Compound; Space group; Case; Method; Remark; Result
zinc-blende boron arsenide; -; Pt_B; r2SCAN with HSE06 band edges; such peaks were too low in GaN; emission maximum assuming radiative electron capture by a center of charge +1 1.07 eV
Ge4SeS3; P-1; Au on Ge's site, an ordered alloy, on the 2i site with 2 S + 1 Se neighbours at a mean 2.48 Å; r2SCAN+rVV10 with HSE06 band edges; "may be too deep; such peaks were too low in GaN; this method missed its lab check on levels"; emission peak energy for radiative hole capture in charge state -3 0.78 eV
zinc-blende cadmium telluride; F-43m; Ru_i; r2SCAN+rVV10 with HSE06 band edges; "a lower state may be missing; such peaks were too low in GaN"; emission peak energy for radiative hole capture in charge state 0 0.78 eV
luzonite Ga3AlAs4; P-43m; P on Al's site, an ordered alloy; r2SCAN with HSE06 band edges; such peaks were too low in GaN; emission maximum assuming radiative electron capture by a center of charge +2 0.75 eV
antimonselite (antimony selenide); -; C_i; r2SCAN+rVV10 with HSE06 band edges; "a lower state may be missing; such peaks were too low in GaN"; emission maximum assuming radiative electron capture by a center of charge +4 0.55 eV
ferroelectric LiTaO3; R3c; interstitial C; r2SCAN with HSE06 band edges; "a lower state may be missing; such peaks were too low in GaN"; emission peak energy for radiative hole capture in charge state -1 2.96 eV
2H-molybdenum ditelluride; P63/mmc; Ta_i; r2SCAN+rVV10 with HSE06 band edges; "a lower state may be missing; not converged with the cell's size; such peaks were too low in GaN"; emission maximum assuming radiative electron capture by a center of charge +1 0.69 eV
silicon carbodiimide nitride; Aea2; Gd_C; r2SCAN with HSE06 band edges; "such peaks were too low in GaN; this method missed its lab check on levels"; emission maximum assuming radiative electron capture by a center of charge 0 1.63 eV
MgZnSe2; P-4m2; P_Se, ordered alloy; r2SCAN+rVV10 with HSE06 band edges; "such peaks were too low in GaN; this method missed its lab check on levels"; emission maximum assuming radiative electron capture by a center of charge 0 1.49 eV